{"compound": "Au3Ba gate electrode on amorphous hafnium oxide", "method": "DFT-r2SCAN", "remark": "a learned potential made the glass; this method failed a lab check: effective work function on HfO₂", "effective work function [eV]": 3.52}